DFT results

## Ca$_{3}$GeIn$_{3}$Pd$_{2}$ (P31m), neutral native Ca interstitial (Ca$_\text{i}$), 27-site supercell, all Δμ = 0 relative to the elemental phases
MACE-MPA-0 (machine-learned potential) results
formation enthalpy: 2.35 eV

## CdO$_{6}$Sn$_{3}$Zn$_{2}$ (Cm), neutral native O interstitial (O$_\text{i}$), 24-site supercell, all Δμ = 0 relative to the elemental phases
HSE06+D3(BJ) results
remark: doubtful: it includes the strain energy of another functional's geometry
formation enthalpy: -0.84 eV

## BeCd$_{4}$SSe$_{4}$ (R3m), neutral H in an interstitial position (H$_\text{i}$), 40-site supercell, all Δμ = 0 relative to the elemental phases
TM results
remark: doubtful: it includes the strain energy of another functional's geometry
formation enthalpy: 1.89 eV

## Al$_{3}$As$_{7}$Ga$_{4}$ (R3), neutral vacant Ga site (VGa) (site 1 of 2), 56-site supercell, all Δμ = 0 relative to the elemental phases
HSE06 results
remark: doubtful: it includes the strain energy of another functional's geometry
formation enthalpy: 4.70 eV

## Ga4AlAs4Sb (R3m), neutral Ga vacancy (site 1 of 4), 30-atom cell, from the pure elements
PBEsol results
formation enthalpy: 2.63 eV

## Ge3Sb2Se2Te4 (Cm), neutral Sb-on-Se antisite (site 1 of 2), 33-atom cell, from the pure elements
HSE06 results
remark: doubtful: it includes the strain energy of another functional's geometry
formation enthalpy: 0.70 eV

## Bi$_{4}$SbSc$_{5}$ (Immm), neutral vacant Bi site (VBi) (site 2 of 2), 30-site supercell, all Δμ = 0 relative to the elemental phases
r2SCAN results
formation enthalpy: 2.97 eV

## Sn7Ge4Si (P3m1), neutral Ge vacancy (site 3 of 4), 36-atom cell, from the pure elements
MACE-MPA-0 (machine-learned potential) results
formation enthalpy: 0.86 eV

## YRh2Zn3 (P6/mmm), neutral Y vacancy, 36-atom cell, from the pure elements
GAM results
remark: doubtful: it includes the strain energy of another functional's geometry
formation enthalpy: 3.37 eV

## NaAgCl6 (P-1), neutral Na interstitial, 32-atom cell, from the pure elements
r²SCAN+D3(BJ) results
remark: doubtful: it includes the strain energy of another functional's geometry
formation enthalpy: -3.66 eV

## AlAsGa$_{2}$N$_{2}$ (Pm), neutral Al antisite on the Ga site (AlGa) (site 3 of 4), 24-site supercell, all Δμ = 0 relative to the elemental phases
r2SCAN results
formation enthalpy: -1.11 eV

## GeSi$_{12}$Sn (R3m), neutral Si antisite on the Sn site (SiSn), 56-site supercell, all Δμ = 0 relative to the elemental phases
PBEsol results
formation enthalpy: -0.69 eV

## orthorhombic FeS$_{2}$, neutral native Fe interstitial (Fe$_\text{i}$), Fe-rich environment, 24 atoms per supercell
PET-OMat-S (machine-learned potential) results
formation enthalpy: 2.07 eV

## Si$_{13}$Sn (I-4m2), neutral vacant Si site (VSi) (site 3 of 7), Sn-rich environment, 28 atoms per supercell
optB88-vdW results
remark: doubtful: it includes the strain energy of another functional's geometry
formation enthalpy: 2.68 eV

## Nb$_{2}$Si$_{2}$V (P4/mbm), neutral vacant Si site (Va$_\text{Si}$), 30-site supercell, all Δμ = 0 relative to the elemental phases
optB88-vdW results
remark: doubtful: it includes the strain energy of another functional's geometry
formation enthalpy: 2.10 eV

## ordered AlP$_{0.5}$As$_{0.5}$ (R3m), neutral As antisite on the P site (AsP) (site 3 of 4), 48-site supercell, all Δμ = 0 relative to the elemental phases
PBEsol results
formation enthalpy: 0.26 eV